LuAP (LuAlO$_{3}$) (space group Pnma) by HSEsol -> average volume per atom 9.7 A^3/atom